First-principles data

We ran r2SCAN+U on Cs4KBaNi6O12 in P-1 (temperature: 300) (remark: without scattering by spins) and found that its phonon thermal conductivity κph in the direction where it is highest, from the Boltzmann equation with r2SCAN+U at room temperature is 3.49 W m⁻¹ K⁻¹, its average lattice thermal conductivity of the isotopically pure crystal at room temperature (BTE, r2SCAN+U) is 1.84 W m⁻¹ K⁻¹, its r2SCAN+U phonon thermal conductivity in the a direction at room temperature from Boltzmann transport theory is 1.08 W m⁻¹ K⁻¹, its r2SCAN+U phonon thermal conductivity in the b direction at room temperature from the Boltzmann transport equation is 0.93 W m⁻¹ K⁻¹ and its lattice thermal conductivity along the c axis at room temperature (BTE, r2SCAN+U) is 3.49 W m⁻¹ K⁻¹.